rev-vdW-DF2 gives the surface reaction SiH3OC(CH3)(CHC(CH3)(O))(ads) → acac(ads) + SiH3(ads) on NiSi2(111) with Si termination (acac: acetylacetonate) a length of the breaking O-Si bond in the transition state of 2.02 Å, a magnitude of the TS imaginary frequency with the slab atoms held fixed of 147 cm-1, a q_ads(TS), net Bader charge of -0.45 e and an E_ZPE(TS) − E_ZPE(IS) of -0.05 eV.
G0W0@r²SCAN + r²SCAN relaxation energies gives interstitial Ta in monoclinic HfO2 [P21/c] (remark: a lower state may be missing; spin-orbit coupling matters here, and is left out; less sure for a partly filled d or f shell; an unsure finite-size correction; the host's gap may be too narrow; not converged with the cell's size; not checked against measurements) an E(5+/4+) - E_VBM of 2.33 eV.
LAK on r²SCAN geometries gives Si:B (Fd-3m, [B] = 2.3×10²⁰ cm⁻³, 0.463% of Si sites) (periodic array of neutral dopants, at the undoped r2SCAN lattice, no spin-orbit coupling) (remark: not checked against measurements) a ratio of doped to pristine band group velocity at the Fermi level, with supercell folding corrected for of 0.99, an unfolded spectral weight at the Fermi level of 99 %, a proportion of the band's wavefunction weight on B sites at E = EF of 1.0 % and a projected weight of the undoped band on the atom to be replaced, at the Fermi surface of 0.5 %.
r²SCAN + T-matrix and Boltzmann transport predicts that a C-on-Zr substitution (C(Zr)) in baddeleyite (zirconia) (neutral, C relaxed off the site, like an interstitial beside a vacancy, averaged over directions) (remark: this method missed its lab check; the host's anharmonic force constants fit less well than usual) has a κL at 300 K with 1 × 10¹⁷ defects/cm³ of 10.8 W/m-K, a phonon heat conductivity for 1 × 10¹⁸ defects per cubic centimetre at 300 K of 10.7 W/m-K, a phononic thermal conductivity at 300 K with 1 × 10¹⁹ defects per cubic centimetre of 10.4 W/m-K, a κ_latt(300 K) at a defect concentration of 1×10²⁰ cm⁻³ of 8.11 W/m-K and a lattice part of the thermal conductivity at 300 K with 1 × 10²¹ defects per cm³ of 4.01 W/m-K.